[rev-vdW-DF2//r2SCAN+rVV10] bare Ru(0001), reaction MoCl5 → MoCl5* (between the inhibitors) at a full inhibitor layer of acetylacetone (enol) (bound by Hacac → C5H7O2* + ½ H2; 2.5 per nm²), 1.57 nm² cell (remark: not checked against measurements; its electronic state is in doubt; the inhibitors move aside, over an unknown barrier): reaction energy with the products still adsorbed, referenced to the separated reactants = -3.10 eV
[rev-vdW-DF2] Al(CH3)3F(ads) → Al(CH3)3(ads) + F(ads) on the Mo(111) surface (remark: this method puts whole depositions too far uphill): reaction energy with each species adsorbed separately = -1.16 eV